| formula | symmetry | functional | calculated least direct gap [eV] |
|---|---|---|---|
| Ba<sub>2</sub>HgS<sub>3</sub> | Pnma | HSE06 | 2.32 |